Formula	System	Functional	Remark	Result
interstitially incorporated Ga in amorphous AlN	in the 0 charge state, mean over the most stable site of each cell	PBEsol on r2SCAN geometries	not checked against measurements; a learned potential made the glass; charge or spin leaves the guest in some cells	E_sol vs. bulk Ga 1.72 eV; solution energy relative to an isolated Ga atom -1.34 eV
interstitially incorporated Mo in amorphous Ru₅₀Zr₅₀	initial guess: largest voids, structure relaxed, mean across sites	PBEsol on r2SCAN geometries	not checked against measurements; a learned potential made the glass	E_sol vs. bulk Mo 0.89 eV